Compound  Symmetry  Case  Method  Remark  Result
CoIn2  I4/mcm  (101) surface, 10.5 Å film  DFT-LDA  doubtful  density of states within about 0.2 eV of the Fermi level 0.704 states/eV per atom
AgPdF4  No. 12  -  r2SCAN meta-GGA  -  density of states within about 0.2 eV of the Fermi level 0.393 states/eV per atom
Fe2TmSi2  No. 139  -  LDA+U  -  density of states within about 0.2 eV of the Fermi level 1.348 states/eV per atom; spin polarisation near the Fermi level -38.39 %; largest spin moment on one atom 1.913 μB
NiCuIn4  -  (101) film, about 7 Å thick ({111} on the underlying cubic axes), with Al for the outermost In  GGA-PBEsol  -  density of states within about 0.2 eV of the Fermi level 0.330 states/eV per atom
In4Rh2IrBa(10-10) slab  No. 166  6.5-Å-thick slab  r2SCAN+SOC  -  density of states within about 0.2 eV of the Fermi level 0.657 states/eV per atom
SnPd2Ti2(10-11) slab  No. 166  7.4-Å-thick slab  HSE06 hybrid DFT  -  density of states within about 0.2 eV of the Fermi level 0.312 states/eV per atom; spin polarisation near the Fermi level 2.74 %; largest spin moment on one atom 1.466 μB
ordered W0.5Mo0.5Pd2  No. 123  -  GGA-PBEsol  -  density of states within about 0.2 eV of the Fermi level 0.810 states/eV per atom; shear modulus (Hill average) 105.3 GPa; Young's modulus (Hill average) 275.2 GPa; elastic constant C11 426.5 GPa; elastic constant C12 115.5 GPa; elastic constant C13 176.2 GPa
RhZrAs(10-10) slab  No. 189  11.5-Å-thick slab  HSE06 hybrid DFT  doubtful: the cell's symmetry or starting geometry may have kept it from a lower structure  density of states within about 0.2 eV of the Fermi level 0.428 states/eV per atom
Sc2C(10-10) slab  No. 164  11.4-Å-thick slab  MS-PBEl  -  density of states within about 0.2 eV of the Fermi level 0.924 states/eV per atom
RuV2(0001) slab  No. 164  13.3-Å-thick slab  r2SCAN+D3(BJ)  -  density of states within about 0.2 eV of the Fermi level 0.838 states/eV per atom
Ni2HoB2C  No. 139  -  GGA-PBEsol  -  density of states within about 0.2 eV of the Fermi level 0.994 states/eV per atom; spin polarisation near the Fermi level -64.38 %; largest spin moment on one atom 3.660 μB
YMnSiN  -  (100) film, about 7 Å thick (on the ordered crystal's own axes), with Co for the outermost Mn  HSE06 hybrid DFT  -  density of states within about 0.2 eV of the Fermi level 0.215 states/eV per atom; spin polarisation near the Fermi level 52.10 %; largest spin moment on one atom 3.135 μB
Au2Bi3  P63/mmc  (0001) surface, 20.0 Å film  rMGGAC  -  density of states within about 0.2 eV of the Fermi level 0.510 states/eV per atom
AlRu3Nb2(110) slab  No. 123  6.6-Å-thick slab  MS0  doubtful  density of states within about 0.2 eV of the Fermi level 0.657 states/eV per atom
Al3Zn2NiY3(10-10) slab  No. 189  6.0-Å-thick slab  BLYP  -  density of states within about 0.2 eV of the Fermi level 0.948 states/eV per atom
AlRh2Ti(100) slab  No. 139  6.2-Å-thick slab  HISS  -  density of states within about 0.2 eV of the Fermi level 0.654 states/eV per atom